Compound  Space group  System  Method  Remark  Result
gas-phase reaction SiH3Cl → SiHCl + H2  -  -  optB88-vdW//PBE0-D3(BJ)  not checked against measurements  ΔH_298K of reaction 178.8 kJ/mol
surface reaction CH3CCCCH3_ads → CH3CC_ads + CH3C_ads at the Al/Ni-terminated (110) surface of NiAl  -  -  rev-vdW-DF2  -  C···C distance in the TS, breaking bond 2.16 angstrom; magnitude of the imaginary frequency at the transition state in the rigid-slab approximation 226 cm-1; transition-state net Bader charge of the adsorbate -2.18 e; ZPE correction to the forward barrier -0.07 eV
amorphous InGaZnO4 quenched at 3 K/ps  -  O atom (bonded to 3 In and 1 Zn; 3.01 Å from the defect) at an O vacancy (charge +2; the missing O was bonded to 3 In; nearest metals In at 2.3 Å, In at 2.6 Å, In at 2.7 Å, Ga at 2.8 Å and Ga at 3.1 Å)  r2SCAN meta-GGA  not checked against measurements; a learned potential made the glass; without the cell's charged background, about 0.2 eV higher per unit of positive charge; with the core hole its sign may differ  O 1s XPS binding energy shift (initial-state approximation) referenced to the mean of all O sites in the defect-free film 0.92 eV; initial-state ΔBE(O 1s) vs. the same atom without the defect 0.48 eV
the gas-phase dissociative electron attachment e⁻ + AlF(OH)2 → AlF(OH)⁻ + OH  -  -  PBE0-D3(BJ)//ωB97X-D3(BJ)  not checked against measurements  0 K thermochemical threshold energy 3.66 eV
lead zirconate titanate 50/50  R3m  tungsten interstitial  G0W0@r²SCAN + r²SCAN relaxation energies  a lower state may be missing; spin-orbit coupling matters here, and is left out; less sure for a partly filled d or f shell; a charge may not be stable; the host's gap is unsure; not converged with the cell's size; not checked against measurements  transition level (3+/4+) above Ev 2.61 eV
gas-phase reaction HfCp2Cl2 + cyclo[OSiH2OSiH2] → Hf(OSiH2OSiH2Cl)Cp2Cl  -  second reactant: a molecular model of a siloxane ring of two Si; surface modeled: silica  ωB97X-D3(BJ)  -  r_Hf–Cl (broken bond, product geometry) 4.49 angstrom; Mayer bond index for the cleaved Hf-Cl bond in the product 0.00; new Hf–O bond length in the product 1.99 angstrom; Mayer bond order of the new Hf-O bond in the product 0.90; new Si–Cl bond length in the product 2.07 angstrom; Mayer bond order of the new Si-Cl bond in the product 1.08
Si(100) (2×1) reconstructed surface with every dimer atom capped by one H  -  reaction MoCl5 → MoCl5* (in which the surface's Si-Si bond parts), 1.18 nm² cell  rev-vdW-DF2//r²SCAN+rVV10  not checked against measurements; other bonds change too  reaction energy with the products still adsorbed, referenced to the separated reactants -0.06 eV
reaction PhEt* → cyclo[C(CHCH3)CHCHCHCHCH]* + H* on Mo(321)  -  PhEt: ethylbenzene  r²SCAN+rVV10//rev-vdW-DF2  the same calculation in rev-vdW-DF2 missed its lab check  activation energy from the adsorbed reactant 0.19 eV; ETS − E(gas-phase reactant) -2.81 eV
substitutional fluorine impurity (F_O) in an amorphous oxide of In and Ga in the atomic ratio 3:1  -  at an O site originally bonded to Ga at 1.84 Å, Ga at 1.88 Å, In at 2.18 Å  DD-PBE0  a learned potential made the glass; not checked against measurements; one site in one model  transition level (-/+) below Ec -0.56 eV
bare W(110) surface  -  ordered monolayer of the phosphonic acid C12H27O3P (R-PO(OH)2 → RPO3H* + ½ H2, R = dodecyl), 4.72 molecules per nm², 1 per cell  rev-vdW-DF2  -  total number of gauche linkages in the tails 0 per cell; mean number of adsorbate–substrate bonds 3 per molecule; average O–W bond length (molecule–surface) 2.27 angstrom
isolated slab with 8 metal-atom layers built from bulk P21/c HfO2 in the (110) orientation  -  at -3% biaxial strain, bare  r²SCAN+rVV10  not checked against measurements  surface energy per unit area (mean of both faces, relative to the equally strained crystal) 2.08 J/m^2; formation energy from unstrained monoclinic (P21/c) bulk 652.0 meV per cation; relative energy of the identically strained bulk counterpart (unstrained monoclinic P21/c bulk taken as zero) 72.4 meV per cation; unsigned vacuum potential jump ΔV_vac between opposite faces 0.00 eV
In-Ga-Zn oxide (amorphous, 3:1:2 metal atomic ratio)  -  O atom (bonded to 1 In, 1 Ga and 1 Zn at 1.87 to 2.09 Å), defect-free, quenched sample 5  LAK on r²SCAN geometries  such values missed their lab check; a learned potential made the glass  ¹⁷O quadrupolar coupling constant C_Q 3.46 MHz
one Sn atom on free-standing pristine monolayer 1T-SnS2  -  -  HSE06+rVV10 on r²SCAN+rVV10 geometries  not checked against measurements; may not be converged; the highest hop lies on one face, not in the crossing  out-of-plane migration barrier through the layer from the landing site 1.81 eV
surface reaction Rh(cyclo[CCHCHCHCH])(CH2CHCHCH2)_ads → Rh(CH2CHCHCH2)_ads + cyclo[CCHCHCHCH]_ads on Rh(111)  -  -  harmonic transition-state theory on RPBE//rev-vdW-DF2  -  log10(kf/s⁻¹) at 200 °C 2.4; log10(kf/s⁻¹) at 300 °C 4.2; log10(kf/s⁻¹) at 400 °C 5.5; common logarithm of the rate constant of the back reaction in s⁻¹ per site, at 300 °C and unit coverages 10.8
gaseous RuEt  -  name: ethylruthenium  ωB97X-D3(BJ)  a species has a lower, rearranged form  zero-point energy 1.725 eV; lowest harmonic vibrational wavenumber 174 cm-1; max. harmonic vib. freq. 3114 cm-1
the gas-phase dissociative electron attachment e⁻ + RhCl2(OH) → RhCl2⁻ + OH  -  -  PBE0-D3(BJ)//ωB97X-D3(BJ)  not checked against measurements; a ground state's spin is unsure  0 K thermochemical threshold energy -1.07 eV
a-Si3N4 (4.3 F nm⁻², 4.3 NH nm⁻²)  -  etch step (*N)2SiF2 + HF(g) + HF(g) → (*N)SiF3 + *NH + HF(g) (HF breaking the Si-N back bond, with a second HF as the proton's relay; once the site has reacted with 1 HF), at the Si that starts bonded to F at 1.58, F at 1.58, N at 1.72 and N at 1.74 Å, whose 1.72 Å bond breaks, 1.16 nm² cell  rev-vdW-DF2//r²SCAN+rVV10  not checked against measurements; one patch of a glass that a learned potential made; one site of one small amorphous model; the surface is metastable, as it has a lower form  pre-reaction coadsorption energy of the two molecules (negative values indicate binding) -0.93 eV; ΔEr for the most favorable site identified (isolated reactants → isolated products) -1.30 eV
N on O's site in amorphous In-Ga-Zn oxide (In:Ga:Zn = 10:1:1)  -  at an O site originally bonded to Ga at 1.86 Å, In at 2.18 Å, In at 2.24 Å, In at 2.28 Å  HSE06 hybrid DFT  a learned potential made the glass; not checked against measurements, and a related check on crystals missed; the RPA puts such levels lower in energy; one site in one model  transition level (-/+) below Ec 0.87 eV
β-gallium sesquioxide  C2/m  zinc substitutional on gallium, on the 4i site with 4 O neighbours at a mean 1.85 Å  r²SCAN with HSE06 band edges  a further charge may be stable; this method missed its lab check  q_max (stable charge states) 0.00 e; lower end of the stable charge-state range -1 e
copper  Fm-3m  (7 -1 1) facet, unreconstructed, vicinal to (100)  LDA on rescaled PBEsol geometries  not checked against measurements  surface energy per unit area 2.06 J/m^2
hafnium(IV) silicate  I41/amd  missing hafnium atom, net spin 1 μB at charge +1 and 0 μB at charge 0  HSE06 hybrid DFT  such values missed their lab check  energy released on relaxing charge state +1 from the equilibrium geometry of charge state 0 to its own 1.10 eV; Huang–Rhys factor for lattice relaxation after the charge-state change 0 → +1, evaluated in charge state +1 26; effective mode energy in charge state +1, one-dimensional +1/0 configuration coordinate 34 meV; energy released on relaxing charge state 0 from the equilibrium geometry of charge state +1 to its own 1.51 eV; Huang–Rhys factor for lattice relaxation after the charge-state change +1 → 0, evaluated in charge state 0 32; effective mode energy in charge state 0, one-dimensional +1/0 configuration coordinate 42 meV
CN(ads) → C(ads) + N(ads) over Si-terminated TaSi2 (10-12)  -  -  optB88-vdW//rev-vdW-DF2  the same calculation in rev-vdW-DF2 missed its lab check; the surface itself rearranges  activation energy from the adsorbed reactant 0.89 eV
a-SiO2  -  one HF molecule, at one cell's bottleneck, in a ring of 7 Si and 7 O atoms, centred 2.22 Å from the nearest atom of the undisturbed glass, closest contact H to O 1.51 Å  transition-state theory on r²SCAN+rVV10  not checked against measurements; a learned potential made the glass; may hold only below about 10^4 Pa; one of the path's saddles is unconfirmed, so the barrier may be too low; uncertain by an order of magnitude or more; a real film may be far more permeable  log₁₀[P/(mol m⁻¹ s⁻¹ Pa⁻¹)] (that cell, dilute gas, 25 °C) -16.8
the reaction Ru(EtCp)(dmpd)* → Ru(EtCp)* + dmpd* on Ru(10-15) precovered with 11.8 H per nm²  -  1.69 nm² cell, dmpd: 2,4-dimethylpentadienyl  harmonic transition-state theory on rev-vdW-DF2  this method missed its lab check on clean surfaces' barriers; may be too fast, as any rise to the separated fragments isn't counted  log10(kf/s⁻¹) at 200 °C 8.7; log10(kf/s⁻¹) at 300 °C 9.5; log10(kf/s⁻¹) at 400 °C 10.0; common logarithm of the reaction probability per surface collision from the gas phase at 300 °C, layer blocking not included 0.0